DFT results

Formula & Symmetry & Case & Functional & Remark & Result \\
\hline
Rh & - & diffusion of the Mo_Rh-V_Rh complex, path: the lowest for long-range travel & RPBE & the same calculation in PBEsol missed its lab check & migration volume (positive if pressure raises the barrier) 2.2 Å3; dE_m/dε for in-plane biaxial strain, (111) plane (ε > 0 in tension, min. over orientations) -53 meV/%; dE_m/dε for in-plane biaxial strain, (111) plane (ε > 0 in tension, max. over orientations) -46 meV/%; min. dE_m/dε over orientations (uniaxial stress ∥ [100], tensile ε > 0) -95 meV/%; (∂E_m/∂ε)_max over orientations, uniaxial stress along [100], tension positive 28 meV/% \\
MnP-type NiSi & Pnma, no. 62 & diffusion of the Au_Ni-V_Ni complex, path: the lowest for long-range travel along one line & r²SCAN & a rival form or path lies close; not checked against measurements & migration volume (positive if pressure raises the barrier) 2.9 Å3; slope of migration energy vs. tensile biaxial strain in the (001) plane -7 meV/%; dE_m/dε (uniaxial stress ∥ [100], tensile ε > 0) 15 meV/% \\
alpha-Al2O3 & R-3c & F migration by the interstitial mechanism, path: the lowest for long-range travel within one plane, charge +1 & r²SCAN & a rival form or path lies close; not checked against measurements & migration volume (positive if pressure raises the barrier) -1.2 Å3; slope of migration energy vs. tensile biaxial strain in the (001) plane 48 meV/%; min. dE_m/dε over orientations (uniaxial stress ∥ [100], tensile ε > 0) -38 meV/%; (∂E_m/∂ε)_max over orientations, uniaxial stress along [100], tension positive 58 meV/% \\
Si & - & diffusion of the Bi_Si-V_Si complex, path: the lowest for long-range travel, charge -1 & PBEsol & a change of spin could lower the barrier; the same calculation in r2SCAN missed its lab check & migration volume (positive if pressure raises the barrier) -10.4 Å3; dE_m/dε for in-plane biaxial strain, (001) plane (ε > 0 in tension, min. over orientations) 27 meV/%; dE_m/dε for in-plane biaxial strain, (001) plane (ε > 0 in tension, max. over orientations) 157 meV/%; min. dE_m/dε over orientations (uniaxial stress ∥ [110], tensile ε > 0) -27 meV/%; (∂E_m/∂ε)_max over orientations, uniaxial stress along [110], tension positive 86 meV/% \\
4H-SiC & P63mc, no. 186 & interstitial nitrogen diffusion, path: the lowest for long-range travel within one plane, charge -1 & PBEsol & a rival form or path lies close; not checked against measurements & migration volume (positive if pressure raises the barrier) 1.2 Å3; slope of migration energy vs. tensile biaxial strain in the (001) plane 26 meV/%; min. dE_m/dε over orientations (uniaxial stress ∥ [100], tensile ε > 0) -50 meV/%; (∂E_m/∂ε)_max over orientations, uniaxial stress along [100], tension positive 132 meV/% \\
TiN & - & diffusion of the Re_Ti-V_Ti complex, path: the lowest for long-range travel & RPBE & a rival form or path lies close; not checked against measurements & migration volume (positive if pressure raises the barrier) 8.2 Å3; dE_m/dε for in-plane biaxial strain, (001) plane (ε > 0 in tension, min. over orientations) -332 meV/%; dE_m/dε for in-plane biaxial strain, (001) plane (ε > 0 in tension, max. over orientations) -143 meV/%; min. dE_m/dε over orientations (uniaxial stress ∥ [100], tensile ε > 0) -135 meV/%; (∂E_m/∂ε)_max over orientations, uniaxial stress along [100], tension positive 19 meV/% \\
monoclinic Ga2O3 & - & interstitial chlorine diffusion, path: the lowest for long-range travel along one line, charge -1 & PBEsol & a rival form or path lies close; not checked against measurements & migration volume (positive if pressure raises the barrier) 0.0 Å3; slope of migration energy vs. tensile biaxial strain in the (001) plane -16 meV/%; dE_m/dε (uniaxial stress ∥ [100], tensile ε > 0) 22 meV/% \\
HfSiO4 & I41/amd & As migration by the interstitial mechanism, path: the lowest for long-range travel along one line, charge -1 & PBEsol & a rival form or path lies close; not checked against measurements & migration volume (positive if pressure raises the barrier) 0.0 Å3; slope of migration energy vs. tensile biaxial strain in the (001) plane -92 meV/%; min. dE_m/dε over orientations (uniaxial stress ∥ [100], tensile ε > 0) -103 meV/%; (∂E_m/∂ε)_max over orientations, uniaxial stress along [100], tension positive 17 meV/% \\
Mo & - & diffusion of the Si_Mo-V_Mo complex, path: the lowest for long-range travel & r²SCAN & a rival form or path lies close; the same calculation in PBEsol missed its lab check & migration volume (positive if pressure raises the barrier) -0.1 Å3; dE_m/dε for in-plane biaxial strain, (110) plane (ε > 0 in tension, min. over orientations) -47 meV/%; dE_m/dε for in-plane biaxial strain, (110) plane (ε > 0 in tension, max. over orientations) 52 meV/%; min. dE_m/dε over orientations (uniaxial stress ∥ [100], tensile ε > 0) -18 meV/%; (∂E_m/∂ε)_max over orientations, uniaxial stress along [100], tension positive 11 meV/% \\
Ge & - & interstitial calcium diffusion, path: the lowest for long-range travel, charge +2 & r²SCAN & this method missed its lab check & migration volume (positive if pressure raises the barrier) 6.0 Å3; slope of migration energy vs. tensile biaxial strain in the (001) plane -35 meV/%; min. dE_m/dε over orientations (uniaxial stress ∥ [110], tensile ε > 0) -66 meV/%; (∂E_m/∂ε)_max over orientations, uniaxial stress along [110], tension positive 31 meV/% \\
cubic C & Fd-3m, no. 227 & interstitial oxygen diffusion, path: the lowest for long-range travel, charge 0 & HSE06 & the same calculation in r2SCAN missed its lab check & migration volume (positive if pressure raises the barrier) -0.1 Å3; dE_m/dε for in-plane biaxial strain, (001) plane (ε > 0 in tension, min. over orientations) -195 meV/%; dE_m/dε for in-plane biaxial strain, (001) plane (ε > 0 in tension, max. over orientations) 399 meV/%; min. dE_m/dε over orientations (uniaxial stress ∥ [110], tensile ε > 0) -97 meV/%; (∂E_m/∂ε)_max over orientations, uniaxial stress along [110], tension positive 223 meV/% \\
monoclinic HfZrO4 & Pc, no. 7 & interstitial aluminum diffusion, an ordered alloy, path: the lowest for long-range travel along one line, charge +3 & r²SCAN & a rival form or path lies close; not checked against measurements & migration volume (positive if pressure raises the barrier) -3.0 Å3; slope of migration energy vs. tensile biaxial strain in the (001) plane 114 meV/%; dE_m/dε (uniaxial stress ∥ [100], tensile ε > 0) 46 meV/% \\
CuAu-I ordered InGaAs2 & P-4m2, no. 115 & diffusion of the Sb_As-V_As complex, an ordered alloy, path: the lowest for long-range travel, charge +1 & PBEsol & a rival form or path lies close; not checked against measurements & migration volume (positive if pressure raises the barrier) -2.2 Å3; slope of migration energy vs. tensile biaxial strain in the (001) plane 81 meV/%; min. dE_m/dε over orientations (uniaxial stress ∥ [100], tetragonal cell, tensile ε > 0) -4 meV/%; max. dE_m/dε over orientations (uniaxial stress ∥ [100], tetragonal cell, tensile ε > 0) 79 meV/% \\
rock-salt TiC & - & diffusion of the N_C-V_C complex, path: the lowest for long-range travel & RPBE & a rival form or path lies close; not checked against measurements & migration volume (positive if pressure raises the barrier) 8.6 Å3; dE_m/dε for in-plane biaxial strain, (001) plane (ε > 0 in tension, min. over orientations) -293 meV/%; dE_m/dε for in-plane biaxial strain, (001) plane (ε > 0 in tension, max. over orientations) -144 meV/%; min. dE_m/dε over orientations (uniaxial stress ∥ [100], tensile ε > 0) -117 meV/%; (∂E_m/∂ε)_max over orientations, uniaxial stress along [100], tension positive 2 meV/% \\
C54 TiSi2 & Fddd, no. 70 & diffusion of the As_Si-V_Si complex, path: the lowest for long-range travel along one line & r²SCAN & a rival form or path lies close; not checked against measurements & migration volume (positive if pressure raises the barrier) 4.0 Å3; slope of migration energy vs. tensile biaxial strain in the (001) plane -68 meV/%; dE_m/dε (uniaxial stress ∥ [100], tensile ε > 0) -29 meV/% \\
cubic Y2O3 & Ia-3, no. 206 & diffusion of the N_O-V_O complex, path: the lowest for long-range travel, charge +1 & HSE06 & a rival form or path lies close; not checked against measurements & migration volume (positive if pressure raises the barrier) 4.8 Å3; dE_m/dε for in-plane biaxial strain, (001) plane (ε > 0 in tension, min. over orientations) -137 meV/%; dE_m/dε for in-plane biaxial strain, (001) plane (ε > 0 in tension, max. over orientations) 2 meV/%; min. dE_m/dε over orientations (uniaxial stress ∥ [110], tensile ε > 0) -81 meV/%; (∂E_m/∂ε)_max over orientations, uniaxial stress along [110], tension positive 9 meV/% \\